| Crystal | System | Method | Remark | Si-H bond length within the adsorbate [Å] |
|---|---|---|---|---|
| SiH4 adsorbed on Si-terminated tetragonal MoSi2(112) precovered with 16.9 F per nm² | 1.24 nm² cell | rev-vdW-DF2 | the surface itself rearranges; the layer has a lower arrangement that the search missed; may include a further rebuilding of the surface | 1.49 |
| SiH₄ adsorbed on Si-terminated MnP-type RhSi(011) (axes b < a < c) precovered with 15.2 Si per nm² | 1.58 nm² cell | rev-vdW-DF2 | - | 1.49 |
| SiHI2 adsorbed on Ru/Si-terminated CsCl-type RuSi(110) precovered with 12.3 F per nm² | 0.97 nm² cell | rev-vdW-DF2 | the surface itself rearranges; the layer rearranges into a lower form than its reference; the layer has a lower arrangement that the search missed; may include a further rebuilding of the surface | 1.66 |